transition-state theory on ωB97M-V//r2SCAN+rVV10 gives the reaction O-H* + SiMe2(C2H4CF3)(NMe2) → O-SiMe2(C2H4CF3)* + HNMe2 (SiMe2(C2H4CF3)(NMe2) = (dimethylamino)dimethyl(3,3,3-trifluoropropyl)silane) on amorphous HfO2 with 6.7 OH/nm² (lateral cell area 1.19 nm², under 10 Pa of gas) (remark: r2SCAN+rVV10 missed its lab check on sticking probabilities; a higher saddle may lie on the way; an upper limit; one patch of a glass that a learned potential made) a log10 of the net rate per site in s⁻¹, ignoring competing reactions (150 °C) of -0.5, a log10 of the net rate per site in s⁻¹, ignoring competing reactions (250 °C) of -0.6, a log10 of the net rate per site in s⁻¹, ignoring competing reactions (350 °C) of -1.1 and a log10 of the net rate per site in s⁻¹, ignoring competing reactions (450 °C) of -1.5.